formula	case	method	remark	result
crystalline ZnSe (F-43m) containing 6.25 Br_Se impurities per hundred Se sites (1.4×10²¹ cm⁻³)	periodic array of neutral dopants, at the undoped r2SCAN lattice, no spin-orbit coupling	HSE06 on r2SCAN geometries	this method missed its lab check; the sampled k-points may miss some valleys	absorption-edge blueshift for the pristine host with as many added electrons and a uniform compensating background 1.495 eV; electron optical mass in the jellium-doped pure host at equal carrier density 0.388 m_0; intraband plasma frequency of the pure host at equal electron doping with a homogeneous neutralizing background 2.21 eV
Zn2SnO4 (P4122) with Hf replacing 6.25% of the Zn atoms, i.e. 1.5×10²¹ Hf atoms per cm³	periodic array of neutral dopants, site beside 6 O, at the undoped r2SCAN lattice, site symmetry 2, no spin-orbit coupling	TASK on r2SCAN geometries	the same calculation in HSE06 missed its lab check; another form is close in energy, and other methods may prefer it	increase in the optical gap ΔEg,opt (undoped host, rigid bands, equal electron density) 1.800 eV; rigid-band electron optical effective mass of the undoped host at equal carrier density 0.619 m_0; unscreened plasma frequency ħω_p (rigid-band model of the undoped host, same electron density) 2.62 eV
cubic ZnS (F-43m) doped with Br on 6.25% of the S sites (1.6×10²¹ cm⁻³)	periodic array of neutral dopants, at the undoped r2SCAN lattice, no spin-orbit coupling	TASK on r2SCAN geometries	the same calculation in HSE06 missed its lab check; the sampled k-points may miss some valleys	absorption-edge blueshift for the pristine host with as many added electrons and a uniform compensating background 1.027 eV; electron optical mass in the jellium-doped pure host at equal carrier density 0.485 m_0; intraband plasma frequency of the pure host at equal electron doping with a homogeneous neutralizing background 2.13 eV
F-43m InSb host with tellurium incorporated at 1.56% of the antimony lattice positions (2.3×10²⁰ cm⁻³)	periodic array of neutral dopants, at the undoped r2SCAN+rVV10 lattice, no spin-orbit coupling	r²SCAN	the same calculation in HSE06 missed its lab check	increase in the optical gap ΔEg,opt (undoped host, rigid bands, equal electron density) 0.889 eV; rigid-band electron optical effective mass of the undoped host at equal carrier density 0.161 m_0; unscreened plasma frequency ħω_p (rigid-band model of the undoped host, same electron density) 1.39 eV
GaSb (F-43m) with C on 6.25% of the Sb sites (1.1×10²¹ cm⁻³)	periodic array of neutral dopants, at the undoped r2SCAN+rVV10 lattice, no spin-orbit coupling	HSE06 on r2SCAN geometries	this method missed its lab check	Burstein–Moss shift ΔEBM (undoped host, rigid bands, same hole concentration) 0.694 eV; m_opt (pristine host, rigid-band model, equal hole density) 0.349 m_0; ħω_p (unscreened, undoped host in the RBA, equal hole density) 2.08 eV
MgZnO2 (Pmc21) with Nb on 3.12% of the Zn sites (6.6×10²⁰ cm⁻³)	ordered alloy, periodic array of neutral dopants, at the undoped r2SCAN lattice, no spin-orbit coupling	TASK on r2SCAN geometries	the same calculation in HSE06 missed its lab check	increase in the optical gap ΔEg,opt (undoped host, rigid bands, equal electron density) 0.695 eV; rigid-band electron optical effective mass of the undoped host at equal carrier density 0.459 m_0; unscreened plasma frequency ħω_p (rigid-band model of the undoped host, same electron density) 1.41 eV
F-43m ZnTe host with copper incorporated at 3.12% of the zinc lattice positions (5.6×10²⁰ cm⁻³)	periodic array of neutral dopants, at the undoped r2SCAN+rVV10 lattice, no spin-orbit coupling	r²SCAN	the same calculation in HSE06 missed its lab check	Burstein–Moss shift ΔEBM (undoped host, rigid bands, same hole concentration) 0.290 eV; m_opt (pristine host, rigid-band model, equal hole density) 0.522 m_0; ħω_p (unscreened, undoped host in the RBA, equal hole density) 1.21 eV
F-43m CdTe host with chlorine incorporated at 6.25% of the tellurium lattice positions (9.0×10²⁰ cm⁻³)	periodic array of neutral dopants, at the undoped r2SCAN+rVV10 lattice, no spin-orbit coupling	LAK on r2SCAN geometries	the same calculation in HSE06 missed its lab check	increase in the optical gap ΔEg,opt (undoped host, rigid bands, equal electron density) 1.209 eV; rigid-band electron optical effective mass of the undoped host at equal carrier density 0.363 m_0; unscreened plasma frequency ħω_p (rigid-band model of the undoped host, same electron density) 1.85 eV